- ordered Hf0.5Ti0.5Ni, thin (11-20)-oriented layer, thickness ≈ 8 Å, indices referred to the ordered cell, Pt substituted for the outermost Ni: optPBE-vdW work function 4.34 eV
- FeAs4 [C2/m, No. 12], (001) slab, 13.9 Å slab: DFT-PBEsol work function 4.80 eV
- Ca3Mg3In2Ga [P-62m, No. 189], (10-10) slab, 13.7 Å slab: DFT-r2SCAN work function 3.18 eV
- Sc2ZnN [Cmcm, No. 63], (001) slab, 6.6 Å slab: DFT-r2SCAN work function 3.43 eV
- SrIrGe3 [I4mm], (100) surface, 13.3 Å film: SG4 work function 3.77 eV
- CaHfNi2 [P4/mmm, No. 123], (110) slab, 6.8 Å slab: DFT-r2SCAN work function 3.25 eV
- WMoCr [P3m1, No. 156], (11-20) slab, 6.5 Å slab: HSEsol+SOC work function 4.95 eV
- Mo3Cr [P4/mmm, No. 123], (110) slab, 4.3 Å slab: DFT-HSE06 work function 4.53 eV
- V5Ge [Cmmm, No. 65], (010) slab, 6.1 Å slab: optB88-vdW work function 5.05 eV
- Hf5Co4Pd [P4/mmm], (110) surface, 8.8 Å film: vdW-DF2 (remark: doubtful) work function 3.61 eV
- Hf2MnIn [P4/mmm], (110) surface, 4.4 Å film: DFT (LDA) work function 4.02 eV
- IrPt2, thin (10-10)-oriented layer, ~12 Å slab cut parallel to {211} of the cubic parent structure, with Ag occupying the outermost Pt sites: DFT-r2SCAN work function 4.68 eV